Simulation summary

Calculations on In<sub>3</sub>GaAs<sub>2</sub>Sb<sub>2</sub> (010) [Cm] (film 11.0 angstroms in thickness) with r2SCAN meta-GGA yield a surface energy of 0.50 J/m².